DFT results

harmonic transition-state theory on r2SCAN+rVV10//rev-vdW-DF2 predicts that the reaction NH3* → NH2* + H* on Ru(0001) precovered with 1.9 (Cp) per nm² (1.59 nm² cell) (remark: the same calculation in rev-vdW-DF2 missed its lab check on clean surfaces' barriers) has a log10 of the forward rate constant in s⁻¹ at 200 °C of 3.3, a log10 of the forward rate constant in s⁻¹ at 300 °C of 5.0, a log10 of the forward rate constant in s⁻¹ at 400 °C of 6.2 and a log10 kb (s⁻¹ per site, unit coverages) at 300 °C of 0.2.